HSE06 hybrid DFT gives SrZn2PbTeSe3 (Pm) an average distance from the Zn site to its 6 nearest neighbors of 3.070 Å.

r2SCAN meta-GGA predicts that Zn4S2SeTe (No. 12) has an average distance from the Zn site to its 6 nearest neighbors of 2.673 Å.